β-Si3N4(0001) with 6.0 F and 6.0 NH per nm², band of the Si-F stretch of F bonded to Si (mixed with the motion of the slab's own bonds; 9 modes per cell), supercell cross-section 1.5 nm²
functional: PBEsol
remark: not checked against measurements; rough, from few k-points
IR intensity per cell summed over both in-plane directions: 540 km/mol